DFT results

DFT-PBEsol predicts that hexagonal TaRu₂ (space group P6̄m2) has a theoretical band gap of 0.00 eV. GW (G0W0 from HSE06) predicts that Ba2Ta2O7 (space group Imma) (+3.6% shear strain between [001] and [010]) has a theoretical band gap of 4.93 eV.